DFT results

When MoPt2Se4STe (P1) is calculated with rev-vdW-DF2, the energy of mixing from MoPt2Se5Te and MoPt2S5Te in the Cm structure is -1.325 meV/atom.
When MoPt$_{2}$Se$_{2}$S$_{3}$Te (P1, No. 1) is calculated with CAM-B3LYP (remark: doubtful: it includes the strain energy of another functional's geometry), the energy of mixing from MoPt2Se5Te and MoPt2S5Te in the Cm structure is 0.206 meV/atom.